Calculated properties

| Formula | System | Functional | Remark | Result |
|---|---|---|---|---|
| gas-phase dipolar dissociation e⁻ + Pt(C2H4)(CO)2 → Pt(C2H4)(CO)⁻ + CO⁺ + e⁻ | - | r2SCAN-D4//ωB97X-D3(BJ) | not checked against measurements | thermochemical threshold energy at 0 K 14.56 eV |
| W_In-H complex near the amorphous Al2O3/bixbyite In2O3(001) interface | 6.6 Å away from interface 1, within the bixbyite In2O3 | HSE | one site in one model; the passivant doesn't stay bonded at the defect; this method missed its lab check | isotropic W-183 hyperfine coupling of the atom with the most spin (charge state +2) -113.4 MHz |
| interstitial H in a non-crystalline In-Ga-Sn mixed oxide (In:Ga:Sn = 4:1:1 by moles of metal) | q = -1, H–In = 1.83 and 2.02 Å, nearest O at 2.49 Å from H | r²SCAN | a learned potential made the glass; this method's wavenumbers just missed their lab check | highest harmonic wavenumber of H 1563 cm-1; Bader charge of H -0.46 e |
| TiN(111)–orthorhombic Hf0.5Zr0.5O2–TiN(111) sandwich structure with its oxygen content raised by 5.6 atoms/nm² | Hf atom (bonded to 6 O at 2.07 to 2.45 Å and 1 C at 2.12 Å; bonded to the added C; 2.8 Å into the orthorhombic Hf0.5Zr0.5O2 from the electrode's outer plane that the polarization points towards) at interstitial C (1.4 Å outside the electrode's outer plane that the polarization points towards) in a stack | PBEsol ΔSCF on r2SCAN geometries | atoms' shifts narrowly missed their lab check; one small model of the interface; the oxide has a head-to-head domain wall; includes a wider rearrangement of the stack; a final state screened by an electron from the metal, up to 1 eV under the poorly screened one; the oxide's binding energies are probably too high | difference of the Hf 4f binding energy from that of gaseous HfF4 (the solid's counted from the Fermi level, and the gas's from the vacuum level) -8.92 eV |